MgAl2GeN4 in I-42m; r²SCAN; surface energy of the lowest termination of (001) 2.30 J/m²